Simulation summary

formula & space group & functional & remark & result \\
\hline
barium tin antimonide (BaSn2Sb2) & P-3m1 & r2SCAN+rVV10 & - & calculated least direct gap 0.22 eV \\
intermetallic Ba7Sr & Im-3m & r2SCAN & metallic, and in good metals electrons carry most of the heat & Debye mean of the sound speeds 1.44 km/s; highest sound speed in any direction 2.49 km/s; lowest sound speed in any direction 0.96 km/s; acoustic impedance of a polycrystal 7.6 MRayl; least lattice thermal conductivity at 300 K by Cahill's model 0.17 W/(m K) \\